Mo4Ti3 in I4/mmm by optB88-vdW -> DOS within ~0.2 eV of EF 1.095 states/eV per atom